According to PBE0-D3(BJ), the gas-phase reaction SiH2(NEt2)2 + NH3 → SiH2(NH2)(NEt2) + HNEt2 has a magnitude of the transition state's imaginary frequency of 1302 cm-1, a N-H distance in the transition state (breaking bond) of 1.346 Å, a Si-N distance in the transition state (breaking bond) of 1.899 Å, a N-H distance in the transition state (forming bond) of 1.246 Å and a Si-N distance in the transition state (forming bond) of 2.032 Å.
According to RPBE on rescaled rev-vdW-DF2 geometries, W in place of one Ni atom 3.8 Å below the Ni-terminated δ-Ni2Si(100) surface (axes b < a < c) (remark: the same calculation in rev-vdW-DF2 missed its lab check on pure metals; the clean slab may be magnetic) has a substitution energy (W taken from solid W, Ni returned to ferromagnetic solid Ni) of 1.78 eV.